Computed values

Q: What does ωB97X-D3(BJ) give for the reactant complex of the gas-phase protolysis Al(CH3CH(CH3)O)(CH3)2 + CH3SH → Al(CH3S)(CH3)2 + CH3CH(CH3)OH (singlet)?
A: The H–O distance (bond formed in the reaction) is 3.18 Å and the Mayer bond order (MBO) of the H–O bond created during the reaction is 0.00.